At the B2GP-PLYP-D3(BJ)//ωB97X-D3(BJ) level, the gas-phase dissociation GaCl3(SMe2) → GaCl2(SMe2) + Cl (remark: not checked against measurements) shows a BDE(0 K) of 4.41 eV.

At the DFT (PBEsol) level, perovskite-phase CaHfO3 (film orientation: (001), biaxial strain: -3%, space group: P21/m, axes: pseudocubic with a ≤ b, single domain, fixed strain, 0 K) (remark: not checked against measurements) shows a cross-plane relative permittivity εr from the D–E chord between ±1 MV/cm of 34.9, an induced OOP polarization at a bias field of 1 MV/cm of 3.00 μC/cm2 and a capacitive energy density at 1 MV/cm (E ⊥ film plane) of 1.50 J/cm³.